Calculated properties

According to PBEsol, orthorhombic CoGeTe (Pbca) has a formation enthalpy of -0.29 eV atom⁻¹.